Crystal & Symmetry & Functional & Result \\
\hline
Sr2ZnSe3 & Pnma & r²SCAN+rVV10 & per-atom electron population of the occupied Zn(3d) states 10; barycentre of the filled part of the Zn 3d band referenced to the valence band edge Ev -6.42 eV; per-atom electron population of the occupied Se(4p) states 5.4; barycentre of the filled part of the Se 4p band referenced to the valence band edge Ev -1.71 eV \\
Cu2AuSi & Pnma & DFT-r2SCAN & per-atom electron population of the occupied Cu(3d) states 9.8; band center ε_3d − EF of occupied Cu states -3.39 eV; per-atom electron population of the occupied Au(5d) states 9.6; band center ε_5d − EF of occupied Au states -5.36 eV; per-atom electron population of the occupied Si(3p) states 3.5; band center ε_3p − EF of occupied Si states -4.46 eV \\
Ca5(PO4)3Cl & P6_3/m & DFT-r2SCAN & per-atom electron population of the occupied P(3p) states 1.0; barycentre of the filled part of the P 3p band referenced to the valence band edge Ev -4.70 eV; per-atom electron population of the occupied O(2p) states 5.2; barycentre of the filled part of the O 2p band referenced to the valence band edge Ev -2.38 eV; per-atom electron population of the occupied Cl(3p) states 5.8; barycentre of the filled part of the Cl 3p band referenced to the valence band edge Ev -1.83 eV \\
SrLaCuAlO5 & Pbcm & r²SCAN+U & per-atom electron population of the occupied Al(3p) states 0.7; barycentre of the filled part of the Al 3p band referenced to the valence band edge Ev -3.74 eV; per-atom electron population of the occupied O(2p) states 5.1; barycentre of the filled part of the O 2p band referenced to the valence band edge Ev -2.61 eV \\
Li5SbSe4 & Immm & DFT-r2SCAN & per-atom electron population of the occupied Sb(5s) states 1.9; barycentre of the filled part of the Sb 5s band referenced to the valence band edge Ev -8.23 eV; per-atom electron population of the occupied Sb(5p) states 2.4; per-atom electron population of the occupied Se(4p) states 5.1; barycentre of the filled part of the Se 4p band referenced to the valence band edge Ev -2.46 eV \\
CaIn2Bi & I-4m2 & r²SCAN+rVV10 & per-atom electron population of the occupied In(5s) states 1.5; band center ε_5s − EF of occupied In states -4.78 eV; per-atom electron population of the occupied In(5p) states 2.0; band center ε_5p − EF of occupied In states -2.78 eV; per-atom electron population of the occupied Bi(6s) states 1.8; band center ε_6s − EF of occupied Bi states -10.72 eV \\
K2SrCdBiSb & Pmc2_1 & r²SCAN+rVV10 & per-atom electron population of the occupied K(3p) states 6.0; barycentre of the filled part of the K 3p band referenced to the valence band edge Ev -15.07 eV; per-atom electron population of the occupied Cd(4d) states 10; barycentre of the filled part of the Cd 4d band referenced to the valence band edge Ev -8.73 eV; per-atom electron population of the occupied Bi(6s) states 1.8; barycentre of the filled part of the Bi 6s band referenced to the valence band edge Ev -10.15 eV \\
La3Au2Zn & Cmmm & DFT-r2SCAN & per-atom electron population of the occupied La(5d) states 2.3; band center ε_5d − EF of occupied La states -2.12 eV; per-atom electron population of the occupied La(4f) states 0.2; band center ε_4f − EF of occupied La states -1.69 eV; per-atom electron population of the occupied Au(5d) states 9.5; band center ε_5d − EF of occupied Au states -4.90 eV \\
Sr2Mn2P2N & C2/m & DFT-r2SCAN & per-atom electron population of the occupied Mn(3d) states 5.6; band center ε_3d − EF of occupied Mn states -2.74 eV; per-atom electron population of the occupied P(3p) states 4.4; band center ε_3p − EF of occupied P states -2.90 eV; per-atom electron population of the occupied N(2p) states 4.5; band center ε_2p − EF of occupied N states -3.24 eV \\
Y5Sn2Sb2 & Cmce & r²SCAN+rVV10 & per-atom electron population of the occupied Y(4d) states 2.1; band center ε_4d − EF of occupied Y states -2.28 eV; per-atom electron population of the occupied Sn(5s) states 1.3; band center ε_5s − EF of occupied Sn states -7.72 eV; per-atom electron population of the occupied Sn(5p) states 3.1; band center ε_5p − EF of occupied Sn states -2.35 eV \\
MgGa2S4 & I-4 & DFT-r2SCAN & per-atom electron population of the occupied Ga(4s) states 0.9; barycentre of the filled part of the Ga 4s band referenced to the valence band edge Ev -7.18 eV; per-atom electron population of the occupied Ga(4p) states 1.7; per-atom electron population of the occupied S(3p) states 4.8; barycentre of the filled part of the S 3p band referenced to the valence band edge Ev -1.88 eV \\
BaMg2CoGa & P4/mmm & DFT-r2SCAN & per-atom electron population of the occupied Ga(4p) states 3.1; band center ε_4p − EF of occupied Ga states -1.90 eV \\
C18H30F2O2P2 & P-1 & r²SCAN+rVV10 & per-atom electron population of the occupied C(2p) states 2.9; barycentre of the filled part of the C 2p band referenced to the valence band edge Ev -4.95 eV; per-atom electron population of the occupied H(1s) states 0.6; barycentre of the filled part of the H 1s band referenced to the valence band edge Ev -4.96 eV; per-atom electron population of the occupied P(3p) states 2.8; barycentre of the filled part of the P 3p band referenced to the valence band edge Ev -2.60 eV \\
Ti2SbN & P6_3/mmc & DFT-r2SCAN & per-atom electron population of the occupied N(2p) states 4.2; band center ε_2p − EF of occupied N states -5.36 eV \\
Mg4Ag2In3 & P-1 & DFT-r2SCAN & per-atom electron population of the occupied Ag(4d) states 9.8; band center ε_4d − EF of occupied Ag states -5.26 eV; per-atom electron population of the occupied In(5s) states 1.5; band center ε_5s − EF of occupied In states -5.62 eV; per-atom electron population of the occupied In(5p) states 3.0; band center ε_5p − EF of occupied In states -3.05 eV \\
La2IrPdAs2O2 & P-4m2 & DFT-r2SCAN & per-atom electron population of the occupied Pd(4d) states 9.0; band center ε_4d − EF of occupied Pd states -4.00 eV; per-atom electron population of the occupied As(4s) states 1.6; band center ε_4s − EF of occupied As states -12.10 eV; per-atom electron population of the occupied As(4p) states 3.5; band center ε_4p − EF of occupied As states -4.34 eV \\
ZrTi2InN & P4/mmm & DFT-r2SCAN & per-atom electron population of the occupied In(5p) states 2.6; band center ε_5p − EF of occupied In states -2.58 eV; per-atom electron population of the occupied N(2p) states 4.1; band center ε_2p − EF of occupied N states -5.26 eV \\
Pt2CuSn & I4/mmm & DFT-r2SCAN & per-atom electron population of the occupied Sn(5p) states 2.8; band center ε_5p − EF of occupied Sn states -5.08 eV \\
AgIrTe4 & P2/m & r²SCAN+rVV10 & per-atom electron population of the occupied Te(5p) states 4.2; band center ε_5p − EF of occupied Te states -3.41 eV \\
AuSb2P & Cm & DFT-r2SCAN & per-atom electron population of the occupied Au(5d) states 9.6; band center ε_5d − EF of occupied Au states -5.08 eV; per-atom electron population of the occupied Sb(5s) states 1.8; band center ε_5s − EF of occupied Sb states -9.27 eV; per-atom electron population of the occupied Sb(5p) states 3.1; band center ε_5p − EF of occupied Sb states -3.67 eV \\
IrPd3Al4 & R3 & DFT-r2SCAN & per-atom electron population of the occupied Ir(5d) states 8.2; band center ε_5d − EF of occupied Ir states -2.95 eV; per-atom electron population of the occupied Pd(4d) states 9.3; band center ε_4d − EF of occupied Pd states -3.80 eV; per-atom electron population of the occupied Al(3p) states 2.1; band center ε_3p − EF of occupied Al states -4.09 eV \\
TaMnFeCo & F-43m & DFT-r2SCAN & per-atom electron population of the occupied Co(3d) states 7.8; band center ε_3d − EF of occupied Co states -2.38 eV \\
EuZnSn & Pnma & DFT-r2SCAN & per-atom electron population of the occupied Sn(5s) states 1.4; band center ε_5s − EF of occupied Sn states -7.73 eV; per-atom electron population of the occupied Sn(5p) states 3.4; band center ε_5p − EF of occupied Sn states -2.43 eV \\
Ti2Rh2In3 & R-3m & DFT-r2SCAN & per-atom electron population of the occupied In(5p) states 2.3; band center ε_5p − EF of occupied In states -3.47 eV \\
Na2BiPuO6 & R3 & r²SCAN+U & per-atom electron population of the occupied Pu(5f) states 4.7; barycentre of the filled part of the Pu 5f band referenced to the valence band edge Ev -2.61 eV; per-atom electron population of the occupied O(2p) states 4.7; barycentre of the filled part of the O 2p band referenced to the valence band edge Ev -2.79 eV \\
Cr4Ni & Fmmm & DFT-r2SCAN & per-atom electron population of the occupied Cr(3d) states 5.1; band center ε_3d − EF of occupied Cr states -2.47 eV; per-atom electron population of the occupied Ni(3d) states 8.8; band center ε_3d − EF of occupied Ni states -2.01 eV \\
CuAuSe4 & P2/c & DFT-r2SCAN & per-atom electron population of the occupied Cu(3d) states 9.7; band center ε_3d − EF of occupied Cu states -2.42 eV; per-atom electron population of the occupied Au(5d) states 9.3; band center ε_5d − EF of occupied Au states -4.98 eV; per-atom electron population of the occupied Se(4p) states 4.3; band center ε_4p − EF of occupied Se states -3.80 eV \\
CsTl2NbBr8 & P2/m & r²SCAN+rVV10 & per-atom electron population of the occupied Cs(5p) states 6.0; barycentre of the filled part of the Cs 5p band referenced to the valence band edge Ev -7.48 eV; per-atom electron population of the occupied Tl(6s) states 1.9; barycentre of the filled part of the Tl 6s band referenced to the valence band edge Ev -3.86 eV; per-atom electron population of the occupied Tl(6p) states 0.9; per-atom electron population of the occupied Nb(4d) states 3.6 \\
HfTiSbP & P6_3mc & DFT-r2SCAN & per-atom electron population of the occupied Hf(5d) states 3.2; band center ε_5d − EF of occupied Hf states -3.09 eV; per-atom electron population of the occupied Ti(3d) states 3.0; band center ε_3d − EF of occupied Ti states -2.22 eV; per-atom electron population of the occupied Sb(5s) states 1.5; band center ε_5s − EF of occupied Sb states -9.81 eV \\
BaLa4Au5 & P4/mmm & DFT-r2SCAN & per-atom electron population of the occupied Ba(5p) states 6.0; band center ε_5p − EF of occupied Ba states -14.31 eV; per-atom electron population of the occupied La(5d) states 2.2; band center ε_5d − EF of occupied La states -2.44 eV; per-atom electron population of the occupied La(4f) states 0.2; band center ε_4f − EF of occupied La states -2.15 eV \\
Ca5Au2N4 & P4/ncc & DFT-r2SCAN & per-atom electron population of the occupied Au(5d) states 9.4; barycentre of the filled part of the Au 5d band referenced to the valence band edge Ev -4.42 eV; per-atom electron population of the occupied N(2p) states 4.7; barycentre of the filled part of the N 2p band referenced to the valence band edge Ev -1.68 eV \\
KNa4GeAs3 & Pnma & r²SCAN+rVV10 & per-atom electron population of the occupied K(3p) states 6.0; barycentre of the filled part of the K 3p band referenced to the valence band edge Ev -14.35 eV; per-atom electron population of the occupied Ge(4s) states 1.3; barycentre of the filled part of the Ge 4s band referenced to the valence band edge Ev -9.19 eV; per-atom electron population of the occupied Ge(4p) states 2.7; per-atom electron population of the occupied As(4s) states 1.7 \\